Within HSE06-D3(BJ)//r²SCAN+rVV10, the etch step (*O)3SiF + H(g) → (*O)2SiF• + *OH (H• breaking the Si-O back bond, from the O side) on F-terminated α-cristobalite SiO2(101) (4.9 F nm⁻²) (1.63 nm² supercell) (remark: this method missed its lab check on barriers; a lower path may exist; semilocal DFT tends to lower or remove radicals' barriers) is found to have an intrinsic activation barrier (referenced to the adsorbed reactants) of 1.75 eV, a transition-state energy relative to the separated reactants of 1.72 eV, a reverse activation barrier of 0.66 eV and an overall energy barrier (largest rise from any state to a later one) of 1.75 eV.